Crystal; Case; Functional; Remark; Length of the new Zn-N bond in the product [Å]
hydroxylated wurtzite ZnO(0001) with 5.6 bridging OH/nm²; reaction OH* + N2H4 → NHNH2* + H2O (surface group's replacement), 1.08 nm² surface cell; r2SCAN+rVV10; "the polar slab has an unscreened field; the product isn't quite the equation's"; 2.11